compound & symmetry & functional & formation energy per atom [eV per atom] \\
\hline
CaMn2O4 & Pbcm & r²SCAN+U & -2.47 \\